compound & space group & system & theory & result \\
\hline
(110)-oriented Ta$_2$MnRu surface & P4/mmm & thickness t = 6.5 Å & DFT (PBEsol) & mean distance to the nearest neighbour 2.587 Å; distance between the film's outermost nuclei 4.362 Å; shortest distance between two atoms 2.487 Å \\
V3Ni2 & I4/mmm & (001) surface, 9.5 Å film & DFT (r2SCAN) & mean distance to the nearest neighbour 2.506 Å; distance between the film's outermost nuclei 7.322 Å; shortest distance between two atoms 2.506 Å \\
(11$\bar{2}$0)-oriented Co$_4$PtNi$_3$ surface & R3m & thickness t = 5.1 Å & DFT (PBEsol) & mean distance to the nearest neighbour 2.358 Å; distance between the film's outermost nuclei 4.161 Å; shortest distance between two atoms 2.317 Å \\
Cu2Al5 & I4/mmm & (101) surface, 8.3 Å film & DFT (r2SCAN) & mean distance to the nearest neighbour 2.591 Å; distance between the film's outermost nuclei 7.523 Å; shortest distance between two atoms 2.425 Å \\
Si2C & I-4m2 & (100) surface, 8.1 Å film & DFT (r2SCAN) & mean distance to the nearest neighbour 1.940 Å; distance between the film's outermost nuclei 7.845 Å; shortest distance between two atoms 1.808 Å \\
(10$\bar{1}$0)-oriented NaLaSe$_2$ surface & R$\bar{3}$m & thickness t = 12.5 Å & hybrid DFT (HSE06) & mean distance to the nearest neighbour 2.862 Å; distance between the film's outermost nuclei 11.35 Å; shortest distance between two atoms 2.690 Å \\
(100)-oriented Zn$_5$S$_2$SeTe$_2$ surface & I$\bar{4}$m2 & thickness t = 8.1 Å & hybrid DFT (HSE06) & mean distance to the nearest neighbour 2.412 Å; distance between the film's outermost nuclei 7.005 Å; shortest distance between two atoms 2.288 Å \\
(100)-oriented SrCaSb surface & I4/mmm & thickness t = 9.7 Å & DFT (r2SCAN) & mean distance to the nearest neighbour 3.244 Å; distance between the film's outermost nuclei 8.051 Å; shortest distance between two atoms 3.117 Å \\
(10$\bar{1}$0)-oriented Mg$_3$IrCu$_2$ surface & P$\bar{3}$m1 & thickness t = 7.6 Å & DFT (r2SCAN) & mean distance to the nearest neighbour 2.542 Å; distance between the film's outermost nuclei 7.500 Å; shortest distance between two atoms 2.457 Å \\
Co8In & I4/mmm & (001) surface, 7.1 Å film & DFT (PBEsol) & mean distance to the nearest neighbour 2.358 Å; distance between the film's outermost nuclei 6.008 Å; shortest distance between two atoms 2.303 Å \\
CdHgTe2 & P21/c & sheet, 2 layers & rVV10 & mean distance to the nearest neighbour 2.763 Å; height between the outermost atoms 10.66 Å; mean spacing of the layers 6.659 Å \\
Heusler ScCu2Ga & Fm-3m & (110) surface, 8.6 Å film & DFT (r2SCAN) & mean distance to the nearest neighbour 2.584 Å; distance between the film's outermost nuclei 6.991 Å; shortest distance between two atoms 2.541 Å \\
(001)-oriented BaAg$_4$As$_2$ surface & P4$_2$/mnm & thickness t = 10.7 Å & DFT (r2SCAN) & mean distance to the nearest neighbour 2.732 Å; distance between the film's outermost nuclei 9.124 Å; shortest distance between two atoms 2.578 Å \\
HfAgGe2 & P4/nmm & (100) surface, 7.7 Å film & DFT (r2SCAN) & mean distance to the nearest neighbour 2.665 Å; distance between the film's outermost nuclei 6.281 Å; shortest distance between two atoms 2.634 Å \\
(101)-oriented Sc$_5$Co$_4$Cu surface & P4/mmm & thickness t = 12.0 Å & DFT (r2SCAN) & mean distance to the nearest neighbour 2.603 Å; distance between the film's outermost nuclei 11.19 Å; shortest distance between two atoms 2.445 Å \\
Co4PdAl5 & P4/mmm & (110) surface, 4.0 Å film & DFT (PBEsol) & mean distance to the nearest neighbour 2.457 Å; distance between the film's outermost nuclei 2.127 Å; shortest distance between two atoms 2.436 Å \\
(100)-oriented WCrB$_2$ surface & I4$_1$md & thickness t = 6.0 Å & DFT (PBEsol) & mean distance to the nearest neighbour 1.981 Å; distance between the film's outermost nuclei 4.855 Å; shortest distance between two atoms 1.737 Å \\
(11$\bar{2}$0)-oriented Ti$_4$AlC$_2$S surface & P$\bar{6}$m2 & thickness t = 4.7 Å & DFT (r2SCAN) & mean distance to the nearest neighbour 2.173 Å; distance between the film's outermost nuclei 3.994 Å; shortest distance between two atoms 2.006 Å \\
(10$\bar{1}$0)-oriented Sc$_3$IrGa$_2$Al$_3$ surface & P$\bar{6}$2m & thickness t = 17.2 Å & DFT (r2SCAN) & mean distance to the nearest neighbour 2.644 Å; distance between the film's outermost nuclei 16.06 Å; shortest distance between two atoms 2.574 Å \\
(10$\bar{1}$0)-oriented MnAl$_5$ surface & P$\bar{6}$2m & thickness t = 12.1 Å & DFT (r2SCAN) & mean distance to the nearest neighbour 2.563 Å; distance between the film's outermost nuclei 10.67 Å; shortest distance between two atoms 2.530 Å \\
Bi$_5$Sb$_7$ & - & (010) surface slab, ~13 Å slab cut parallel to {11-20} of the hexagonal parent structure, with P occupying the outermost Sb sites & DFT (PBEsol) & mean distance to the nearest neighbour 2.794 Å; height between the outermost atoms 10.50 Å; distance from a replaced site to the nearest atom of the rest of the film 2.597 Å \\
ZrSnS$_4$ & - & ultrathin sheet & DFT (r2SCAN) & mean distance to the nearest neighbour 2.560 Å; height between the outermost atoms 2.904 Å; lattice constant a 3.670 Å; lattice constant b 6.446 Å; mean distance from S to its 3 nearest neighbours 2.581 Å \\
(11$\bar{2}$0)-oriented Mn$_2$ZnC surface & R$\bar{3}$m & thickness t = 7.0 Å & DFT (PBEsol) & mean distance to the nearest neighbour 2.051 Å; distance between the film's outermost nuclei 5.688 Å; shortest distance between two atoms 1.859 Å \\
(311)-oriented L12 TaCo$_3$ surface & Pm$\bar{3}$m & thickness t = 5.4 Å & DFT (PBEsol) & mean distance to the nearest neighbour 2.413 Å; distance between the film's outermost nuclei 4.183 Å; shortest distance between two atoms 2.366 Å \\
(10$\bar{1}$0)-oriented MgLa$_3$Zn$_4$ surface & R$\bar{3}$m & thickness t = 4.4 Å & DFT (r2SCAN) & mean distance to the nearest neighbour 2.931 Å; distance between the film's outermost nuclei 3.582 Å; shortest distance between two atoms 2.807 Å \\
(010)-oriented cobalt phosphosulfide surface & Pmn2$_1$ & thickness t = 8.7 Å & DFT (r2SCAN) & mean distance to the nearest neighbour 2.146 Å; distance between the film's outermost nuclei 8.385 Å; shortest distance between two atoms 2.097 Å \\
(010)-oriented Ag$_2$PbBr$_4$ surface & C2/m & thickness t = 11.2 Å & DFT (PBEsol) & mean distance to the nearest neighbour 2.627 Å; distance between the film's outermost nuclei 9.085 Å; shortest distance between two atoms 2.497 Å \\
(110)-oriented Ba$_2$SrSeO$_6$ surface & Fm$\bar{3}$m & thickness t = 8.8 Å & hybrid DFT (HSE06) & mean distance to the nearest neighbour 2.039 Å; distance between the film's outermost nuclei 8.196 Å; shortest distance between two atoms 1.731 Å \\
SrAuP & - & (100) surface slab, slab thickness of about 8 Å, indexed in the ordered cell, Au atoms nearest the surface replaced with Ag & DFT (PBEsol) & mean distance to the nearest neighbour 2.608 Å; height between the outermost atoms 6.743 Å; distance from a replaced site to the nearest atom of the rest of the film 2.443 Å \\
Hf$_2$Sn$_3$Se$_{10}$ & C2/m & ultrathin sheet, number of layers: 2 & rVV10 & mean distance to the nearest neighbour 2.731 Å; height between the outermost atoms 9.464 Å; mean spacing of the layers 6.209 Å \\
(110)-oriented Co$_3$Pt$_4$Cu surface & P4/mmm & thickness t = 3.8 Å & DFT (r2SCAN) & mean distance to the nearest neighbour 2.558 Å; distance between the film's outermost nuclei 1.881 Å; shortest distance between two atoms 2.542 Å \\
(100)-oriented copper indium sulfide surface & Pnma & thickness t = 19.2 Å & hybrid DFT (HSE06) & mean distance to the nearest neighbour 2.294 Å; distance between the film's outermost nuclei 18.68 Å; shortest distance between two atoms 2.155 Å \\